First-principles data

[HISS] rock-salt indium(III) nitride: calculated smallest valence-to-conduction band gap at the same k-point = 3.024 eV; vs expt.: InN (P63mc): band gap = 0.68 eV (300 K, direct)